{"compound": "bare Ru(0001) versus amorphous SiO2 with 4.1 OH per nm²", "system": "initial uptake of RuO4 after the inhibitor thiophene (100 Pa; a full layer wherever it stays), precursor at 10 Pa", "method": "transition-state theory on rev-vdW-DF2//r²SCAN+rVV10 (no better than guessing on published processes)", "remark": "this method missed its lab check on sticking probabilities; first steps on ideal surfaces, not a film's selectivity; one patch of a glass that a learned potential made; the limits are for a further step that takes 1 s or no time; the slab has a lower form; this approach missed its lab check on selectivity; uptake on Ru(0001) may be too high", "lower limit of log10 of the uptake-rate ratio Ru(0001)/SiO2 at 150 °C": 12.2, "lower limit of log10 of the uptake-rate ratio Ru(0001)/SiO2 at 250 °C": 10.7, "lower limit of log10 of the uptake-rate ratio Ru(0001)/SiO2 at 350 °C": 9.6, "upper bound of log_10(r_Ru(0001)/r_SiO2), r = uptake rate, at 150 °C": 24.7, "upper bound of log_10(r_Ru(0001)/r_SiO2), r = uptake rate, at 250 °C": 23.1, "upper bound of log_10(r_Ru(0001)/r_SiO2), r = uptake rate, at 350 °C": 21.9}